Computed values

formula, system, method, remark, result
4H-carborundum, "rhodium-for-silicon substitution (Rh_{Si}), 4H polytype, +1 charge state at the silicon h site", DFT (PBEsol), "from a small supercell, whose images affect the defect strongly", Rh–C distance to the 3 nearest C neighbors 1.97 Å; Rh–C stretching force constant for the 3 nearest C neighbors 10.4 eV/Å²; Rh–C distance (4th nearest C atom) 1.99 Å; Rh–C stretching force constant for the 4th nearest C atom 10.2 eV/Å²
cubic diamond (carbon), "rhodium substitutional (Rh_{C}), net charge +1 e", DFT (PBEsol), "from a small supercell, whose images affect the defect strongly", Rh–C distance to the 4 nearest C neighbors 1.82 Å; Rh–C stretching force constant for the 4 nearest C neighbors 29.3 eV/Å²